{"formula": "Ba2PdCu", "sg": "R3m", "xc": "r2SCAN+rVV10", "crystal density [g cm⁻³]": 5.11, "decomposition energy (negative if stable) [meV atom⁻¹]": 14, "E_coh [eV atom⁻¹]": 3.55, "density of states at the Fermi level [per eV per atom]": 0.96}
{"formula": "Co14Au", "sg": "P42/mnm", "xc": "DFT (r2SCAN)", "crystal density [g cm⁻³]": 9.84, "decomposition energy (negative if stable) [meV atom⁻¹]": 154, "E_coh [eV atom⁻¹]": 4.49, "density of states at the Fermi level [per eV per atom]": 0.86}
{"formula": "InNbO3 (indium niobium oxide)", "sg": "R-3, rhombohedral", "xc": "r2SCAN+rVV10", "crystal density [g cm⁻³]": 5.05, "decomposition energy (negative if stable) [meV atom⁻¹]": 84, "E_coh [eV atom⁻¹]": 5.88}
{"formula": "La18Ni12O41 (lanthanum nickel oxide)", "sg": "Cm, monoclinic", "xc": "DFT (r2SCAN)", "crystal density [g cm⁻³]": 7.06, "decomposition energy (negative if stable) [meV atom⁻¹]": 9, "E_coh [eV atom⁻¹]": 6.20}
{"formula": "Ca2AuSn intermetallic", "sg": "P4/mmm, tetragonal", "xc": "DFT (r2SCAN)", "crystal density [g cm⁻³]": 6.39, "decomposition energy (negative if stable) [meV atom⁻¹]": 33, "density of states at the Fermi level [per eV per atom]": 0.42}
{"formula": "Mg16SbS15", "sg": "Fmm2, orthorhombic", "xc": "r2SCANh", "crystal density [g cm⁻³]": 2.21, "decomposition energy (negative if stable) [meV atom⁻¹]": 89}
{"formula": "Mg4Cu intermetallic", "sg": "C2/m, monoclinic", "xc": "DFT (r2SCAN)", "crystal density [g cm⁻³]": 2.65, "decomposition energy (negative if stable) [meV atom⁻¹]": 54, "E_coh [eV atom⁻¹]": 2.15, "density of states at the Fermi level [per eV per atom]": 0.34}
{"formula": "RbHoCdSe3 (rubidium holmium cadmium selenide)", "sg": "Cmcm, orthorhombic", "xc": "r2SCAN+rVV10", "crystal density [g cm⁻³]": 5.70, "decomposition energy (negative if stable) [meV atom⁻¹]": 23}